DFT results

orthorhombic titanium monosilicide (space group Cmmm, no. 65) | DFT-PBE | formation enthalpy: -0.53 eV/atom; vs experiment: TiSi (orthorhombic, Pnma): formation enthalpy = -39.2 kcal/mol
MoSTe (space group R3m), sheet, 1 layer | r2SCAN+D3(BJ) | avg. NN distance rNN: 2.521 angstrom | thickness d from the bottommost to the topmost atom: 3.358 angstrom | unit cell dimension a: 3.351 angstrom